Simulation summary

According to RPBE + dilute-defect thermodynamics, vanadium trialuminide (Al3V) (I4/mmm) (0.2 at.% excess Al, D022 structure) (remark: the same calculation in r2SCAN missed its lab check on diffusion in compounds; uses lower magnetic states in which it wasn't relaxed) has an apparent c-axis diffusion activation energy at 300 °C, Al antisite–vacancy complex mechanism, formation plus migration of 4.44 eV and an apparent c-axis diffusion activation energy at 300 °C, V antisite–vacancy complex mechanism, formation plus migration of 5.74 eV. At the RPBE + dilute-defect thermodynamics level, Al3Ni5 (Cmmm) (0.2 at.% excess Ni, with the a axis shorter than b) (remark: the same calculation in r2SCAN missed its lab check on diffusion in compounds; a lower path may exist) shows an effective activation energy for diffusion along b via the Al antisite-vacancy pair at 300 °C (formation + migration) of 3.85 eV, a Q_eff for b-axis diffusion via divacancies at 300 °C, E_f + Em of 3.33 eV and an effective activation energy for diffusion via Al interstitials along the b axis at 300 °C (formation + migration) of 5.20 eV. According to r2SCAN + dilute-defect thermodynamics, Al3Ni2 (P-3m1) (0.2 at.% excess Al) (remark: this method missed its lab check on diffusion in compounds; a lower path may exist) has a total effective activation energy Q for diffusion perpendicular to the c axis by the Al antisite/vacancy defect pair at 300 °C, sum of formation and migration terms of 2.68 eV, a total effective activation energy Q for diffusion perpendicular to the c axis by the Ni antisite/vacancy defect pair at 300 °C, sum of formation and migration terms of 7.49 eV and an effective activation energy for divacancy-mediated diffusion in the basal plane at 300 °C (formation + migration) of 4.63 eV.